DFT results

Calculations on [Pt(C6H5N3)(OH)(H2O)2]+ in water (square planar, singlet, ligand bound by 1 ring N, protonated at ring N; ligand, in any protonation state: benzotriazole) with B3LYP-D4/C-PCM with 12 explicit outer waters yield an average distance from platinum to the nitrogen donor in the ligand's ring of 1.985 angstrom, an average Pt–O distance to the hydroxo ligands of 2.016 angstrom, a d_avg(Pt–OH₂) of 2.072 angstrom, a number of H-bonds donated by the solute to the outer waters of 5 and a number of hydrogen bonds donated to the solute by outer-shell water molecules of 4. With B3LYP-D4/C-PCM with 12 explicit outer waters, we obtain for aqueous [Pt(C2H3N3)(OH)(H2O)2]⁺ (square planar, singlet, ligand bound by 1 ring N, protonated at ring N; ligand, in any protonation state: 1,2,4-triazole) an average distance from platinum to the nitrogen donor in the ligand's ring of 1.997 angstrom, an average Pt–O distance to the hydroxo ligands of 2.010 angstrom, a d_avg(Pt–OH₂) of 2.071 angstrom, a number of H-bonds donated by the solute to the outer waters of 6 and a number of hydrogen bonds donated to the solute by outer-shell water molecules of 4.